## Pr<sub>2</sub>InSb<sub>4</sub> (space group P-4m2)
DFT-PBEsol results
formation energy: -0.72 eV/atom

## manganese monoxide (space group F-43m), start: HSE06
spin-polarised G₀W₀@HSE06 results
energy of the lowest unoccupied d state relative to the CBM (G0W0 on HSE06): 2.77 eV

## FeBe<sub>2</sub>P<sub>2</sub> (space group P-3m1)
DFT-PBE results
crystallographic density D<sub>x</sub>: 4.01 g/cm3
energy relative to competing phases: 269 meV/atom
E<sub>coh</sub> per atom: 4.00 eV/atom
DOS(E<sub>F</sub>): 0.16 per eV per atom

## HfNb<sub>2</sub>O<sub>7</sub> (space group R-3m)
DFT-PBE results
calculated band gap E<sub>g</sub>: 3.67 eV

## LaFeBr (space group P-3m1), double counting: following, kelvin: 600
PBEsol+DMFT at 600 K results
spectral weight on magnetic ions normalised to the total at the poorer edge of the DMFT energy gap, assigned 0 if there is no gap or a broad band sets it: 0.0 %

## KSb5O12 (space group Cm)
DFT-r2SCAN results
atomic volume: 15.2 Å³ per atom

## Cs2PtCr2S4 (space group Fmmm)
DFT-PBE results
crystallographic density D<sub>x</sub>: 4.55 g/cm3
energy relative to competing phases: 40 meV/atom
E<sub>coh</sub> per atom: 3.85 eV/atom

## SrSnF<sub>4</sub> (space group P4/nmm)
r2SCAN+rVV10 results
vacuum level difference across the freestanding monolayer: 0.00 eV

## Cs<sub>2</sub>AgVTe<sub>4</sub> (space group Fddd)
DFT-PBE results
formation energy: -0.63 eV/atom

## SrMnPF (space group P4/nmm), transition: Néel
r2SCAN fit to orders results
Weiss constant from a fit to ordered spin states: -2723 K

## Rb<sub>3</sub>Co<sub>3</sub>F<sub>14</sub> (space group P-1)
r2SCAN+U results
remark: the magnetic order is undecided
maximum on-site magnetic moment: 3.04 μ_B
magnetic polarization J: 0.23 T
energy gain of the FM state over the most stable alternative spin configuration: 0.0 meV per magnetic atom

## ZnInON (space group Pmn2<sub>1</sub>)
DFT-HSE06 results
calculated E<sub>g</sub>^dir: 0.99 eV